First-principles data

Task: estimate the HSE06 result for a C atom (bonded to 1 O at 1.57 Å and 3 Si at 1.92 to 2.00 Å; 2.0 Å from the defect's centre; 0.8 Å into the 4H-SiC from the interface at the C face (000-1) of 4H-SiC) at interstitial H (charge +1; 0.8 Å into the amorphous SiO2 from the interface at the C face (000-1) of 4H-SiC) in a stack of nitrided SiO2 on the 4H-SiC{0001} faces (remark: one small model of the interface).
Answer: C IAO charge (ground state) -0.57 e